r²SCAN run on amorphous InGaZnO4 of low density (4.75 g/cm³), H atom (neighbours Ga at 1.66 Å (which has 3 O), In at 1.98 Å (3 O); nearest O at 2.77 and 2.80 Å) at an O vacancy holding one H (charge 0; as H on metal; the missing O was bonded to 2 In and 1 Ga; nearest metals Ga at 1.8 Å, In at 2.0 Å, In at 3.0 Å, Zn at 3.1 Å and In at 3.8 Å) (remark: a learned potential made the glass; this form is never the stable one in HSE06) finished: net s spin on the atom (in its PAW sphere) = 0.001 electrons
LAK on r²SCAN geometries run on a-Ga2O3, O atom (neighbours Ga at 1.88 Å (which has 5 O), Ga at 1.94 Å (5 O), Ga at 2.00 Å (4 O), Ga at 2.22 Å (5 O); 2.22 Å from the defect) at an O vacancy (charge +1; the missing O was bonded to 3 Ga; nearest metals Ga at 1.7 Å, Ga at 1.9 Å, Ga at 2.4 Å, Ga at 3.3 Å and Ga at 3.6 Å) (remark: a learned potential made the glass; this form is never the stable one in HSE06) finished: net s spin on the atom (in its PAW sphere) = 0.009 electrons, net p spin on the atom (in its PAW sphere) = 0.053 electrons
LAK on r²SCAN geometries run on amorphous In-Ga-O with In:Ga = 3:1, In atom (neighbours O at 2.13, 2.15, 2.16, 2.16, 2.17 and 2.60 Å; nearest metal Ga at 2.97 Å; 4.24 Å from the defect) at an O vacancy (charge +1; the missing O was bonded to 2 In and 1 Ga; nearest metals Ga at 1.8 Å, In at 2.1 Å, In at 2.7 Å, In at 2.9 Å and In at 3.7 Å) (remark: a learned potential made the glass; this form is never the stable one in HSE06) finished: net s spin on the atom (in its PAW sphere) = 0.002 electrons, net p spin on the atom (in its PAW sphere) = 0.000 electrons, net d spin on the atom (in its PAW sphere) = 0.001 electrons
HSE06 on r²SCAN geometries run on amorphous indium gallium zinc oxide with an atomic ratio of In:Ga:Zn = 1:2:1, In atom (neighbours O at 2.14, 2.15, 2.22 and 2.30 Å; nearest metal Zn at 2.96 Å; 2.39 Å from the defect) with the most spin in its sphere at an O vacancy (charge +1; the missing O was bonded to 3 In and 1 Ga; nearest metals In at 2.4 Å, In at 2.4 Å, In at 2.6 Å, Ga at 2.9 Å and Zn at 3.1 Å) (remark: a learned potential made the glass; it may ionize in a larger cell; this form is never the stable one in HSE06) finished: net s spin on the atom (in its PAW sphere) = 0.198 electrons, net p spin on the atom (in its PAW sphere) = 0.039 electrons, net d spin on the atom (in its PAW sphere) = 0.003 electrons
r²SCAN run on amorphous In-Ga-O with In:Ga = 1:5, In atom (neighbours O at 2.08, 2.08, 2.09, 2.17 and 2.19 Å; nearest metal Ga at 3.23 Å; 5.86 Å from the defect) at an O vacancy holding one H (charge 0; as H on metal; the missing O was bonded to 1 In and 2 Ga; nearest metals Ga at 1.8 Å, In at 2.1 Å, Ga at 2.7 Å, Ga at 3.5 Å and Ga at 3.6 Å) (remark: a learned potential made the glass; it may ionize in a larger cell; this form is never the stable one in HSE06) finished: net s spin on the atom (in its PAW sphere) = 0.007 electrons, net p spin on the atom (in its PAW sphere) = 0.001 electrons, net d spin on the atom (in its PAW sphere) = 0.000 electrons
LAK on r²SCAN geometries run on amorphous indium gallium zinc oxide with an atomic ratio of In:Ga:Zn = 1:4:1, In atom (neighbours O at 2.05, 2.11, 2.15, 2.19 and 2.20 Å; nearest metal Ga at 2.81 Å; 2.18 Å from the defect) at an O vacancy (charge +1; the missing O was bonded to 1 In and 2 Ga; nearest metals Ga at 1.7 Å, In at 2.2 Å, Ga at 2.7 Å, In at 3.4 Å and Ga at 3.4 Å) (remark: a learned potential made the glass; this form is never the stable one in HSE06) finished: net s spin on the atom (in its PAW sphere) = 0.019 electrons, net p spin on the atom (in its PAW sphere) = 0.016 electrons, net d spin on the atom (in its PAW sphere) = 0.007 electrons
HSE06 on r²SCAN geometries run on amorphous Ga-Zn-O with Ga:Zn = 1:5, Ga atom (neighbours O at 1.82, 1.84 and 1.84 Å; nearest metal Zn at 2.88 Å; 1.71 Å from the defect) with the most spin in its sphere at an O vacancy (charge +1; the missing O was bonded to 1 Ga and 3 Zn; nearest metals Ga at 1.7 Å, Zn at 1.9 Å, Zn at 2.2 Å, Zn at 2.7 Å and Zn at 3.3 Å) (remark: a learned potential made the glass; the structure isn't a minimum in HSE06; this form is never the stable one in HSE06) finished: net s spin on the atom (in its PAW sphere) = 0.028 electrons, net p spin on the atom (in its PAW sphere) = 0.063 electrons, net d spin on the atom (in its PAW sphere) = 0.019 electrons
LAK on r²SCAN geometries run on amorphous indium gallium zinc oxide with an atomic ratio of In:Ga:Zn = 1:3:2, O atom (neighbours Ga at 1.86 Å (which has 3 O), Ga at 1.90 Å (4 O), In at 2.10 Å (5 O); 2.29 Å from the defect) at an O vacancy (charge +1; the missing O was bonded to 1 In, 1 Ga and 1 Zn; nearest metals Ga at 1.7 Å, Zn at 2.0 Å, In at 2.5 Å, Ga at 3.1 Å and In at 3.4 Å) (remark: a learned potential made the glass; this form is never the stable one in HSE06) finished: net s spin on the atom (in its PAW sphere) = 0.007 electrons, net p spin on the atom (in its PAW sphere) = 0.047 electrons